Calculated properties

Compound, System, Method, Remark, Result
bare (110) face of tungsten, "reaction C2H5S2* → C2H5S* + S* at a full inhibitor layer of 1,2-ethanedithiol (bound by ethanedithiol → C2H5S2* + ½ H2; 3.4 per nm²), A = 1.48 nm² per cell", optB88-vdW//r2SCAN+rVV10, r2SCAN+rVV10 missed its lab check on layers' densities and losses; the products may lie far above their lowest places, "energy change of reaction, with the products still adsorbed -0.71 eV"
bare Ru(0001), "reaction Al(iBu)3 → Al(iBu)2* + iBu* (Al(iBu)3 = triisobutylaluminium) at a full inhibitor layer of (dimethylamino)trimethylsilane (bound by SiMe3(NMe2) → SiC5H14N* + ½ H2; 1.9 per nm²), less one molecule per cell,, 1.57 nm² cell", r2SCAN+rVV10, not checked against measurements, "reaction energy to the adsorbed products, relative to the separated reactants -2.86 eV"
bare (110) face of molybdenum, "reaction HfCp2Me2 → C12H15Hf* + H* (by C-H scission; HfCp2Me2 = bis(cyclopentadienyl)dimethylhafnium), A = 1.12 nm² per cell", RPBE//r2SCAN+rVV10, not checked against measurements; other bonds change too, "reaction energy to the adsorbed products, relative to the separated reactants -0.68 eV"
clean TiN (100) facet, "reaction Ru(chd)(CO)3 → C9H7O3Ru* + H* (by C-H scission, on the surface's metal atoms; Ru(chd)(CO)3 = tricarbonyl(1,3-cyclohexadiene)ruthenium) at a full inhibitor layer of aniline (bound by aniline → C6H6N* + ½ H2; 4.5 per nm²), less one molecule per cell,, A = 1.78 nm² per cell", rev-vdW-DF2//r2SCAN+rVV10, not checked against measurements; other bonds change too, "reaction energy to the adsorbed products, relative to the separated reactants 1.20 eV"
amorphous HfO2 with 6.7 OH per nm², "reaction O-H* + Hf(MeCp)2Me2 → O-Hf(MeCp)2Me* + CH4 (Hf(MeCp)2Me2 = dimethylbis(methylcyclopentadienyl)hafnium) at a full inhibitor layer of acetylacetone (enol) (bound by Hacac + OH* → C5H7O2* + H2O; 3.3 per nm²), less one molecule per cell,, 1.19 nm² cell", optB88-vdW//r2SCAN+rVV10, "not checked against measurements; a surface atom is drawn up, over an unknown barrier; one patch of a glass that a learned potential made", "reaction energy to the adsorbed products, relative to the separated reactants -1.48 eV; reaction energy from the separated reactants to the separated products -1.36 eV"
amorphous MoO3 with 4.1 OH/nm² (model of the native oxide on Mo), "reaction [C5H5N]* + Ru(tmm)(CO)3 → [C5H5N]Ru(tmm)(CO)2* + CO (Ru(tmm)(CO)3 = tricarbonyl(trimethylenemethane)ruthenium) at a full inhibitor layer of pyridine (bound by pyridine → C5H4N* + H*; 2.0 per nm²), A = 1.46 nm² per cell", HSE06-D3(BJ)//r2SCAN+rVV10, not checked against measurements; a structure isn't fully relaxed; one patch of a glass that a learned potential made, "reaction energy to the adsorbed products, relative to the separated reactants 0.97 eV"
bare (111) face of copper, "reaction CoCp(CO)2 → Co(C5H5)(CO)* + CO* (CoCp(CO)2 = dicarbonyl(cyclopentadienyl)cobalt), A = 0.88 nm² per cell", optB88-vdW//r2SCAN+rVV10, not checked against measurements; a structure isn't fully relaxed, "reaction energy to the adsorbed products, relative to the separated reactants -1.08 eV"
methylated a-SiO2 (SiOCH model) with 2.8 Si-CH3 and 1.4 OH per nm², "reaction [C7H17NO2Si]H* + Ru(EtCp)2 → [C7H17NO2Si]Ru(EtCp)* + EtCpH (Ru(EtCp)2 = bis(ethylcyclopentadienyl)ruthenium) at a full inhibitor layer of (3-aminopropyl)triethoxysilane (bound by APTES + H* → SiC7H18NO2* + C2H6O; 0.7 per nm²), A = 1.45 nm² per cell", HSE06-D3(BJ)//r2SCAN+rVV10, not checked against measurements; one patch of a glass that a learned potential made; the slab may have a lower form, "reaction energy to the adsorbed products, relative to the separated reactants 1.44 eV"